First-principles data

| Compound | Case | Theory | Remark | Result |
|---|---|---|---|---|
| 3C-SiC (space group F-43m) doped with 1.8×10²¹ cm⁻³ Ge occupying 3.7% of the Si sites | periodic dopants in charge state q = 0, undoped lattice parameters from r2SCAN, w/o SOC | HSE06 on r²SCAN geometries | not checked against measurements | doping-induced valence band edge shift (aligned at the host cores) 0.016 eV; retained spectral weight at the valence band maximum (VBM) 98 %; Ge-projected weight of the valence-band edge 1.8 %; CBM energy of the doped crystal relative to the pristine CBM, after alignment at the host cores 0.022 eV; Bloch character retained by the conduction band edge 99 %; Ge contribution to the conduction band minimum 2.8 % |
| β-Ga2O3:H (C2/m) with [H] = 3.2×10²¹ cm⁻³ (5.56% of the O sites) | periodic supercell, dopant charge state q = 0, site next to 3 Ga (1 on tetrahedral sites), undoped r2SCAN cell parameters, site point group m, SOC not included | r²SCAN | not checked against measurements; another form is close in energy, and other methods may prefer it; its carriers are neither clearly free nor bound | doping-induced valence band edge shift (aligned at the host cores) -0.099 eV; retained spectral weight at the valence band maximum (VBM) 82 %; H-projected weight of the valence-band edge 0.1 %; CBM energy of the doped crystal relative to the pristine CBM, after alignment at the host cores 0.413 eV; Bloch character retained by the conduction band edge 89 %; H contribution to the conduction band minimum 3.1 % |